With PBE, we obtain for monoclinic Gd4O4SeS in P2/m, #10 a computed band gap of 1.66 eV. With LDA, we obtain for Sn(Ga) (site 2 of 2) in rhombohedral GaAlAs2 in R3m, #160 (25% Sn substitution) (remark: doubtful) a net spin moment of the cell of 0.224 μB and a largest spin moment on one atom of 0.082 μB. With PBEsol, we obtain for rhombohedral ScInGa2O6 in R3, #146 a lattice constant a of 5.221 Å and a lattice constant c of 13.79 Å. Calculations on a sheet of GaSb3Se2Te4 with PBEsol (remark: doubtful) yield an ionization potential of 4.86 eV.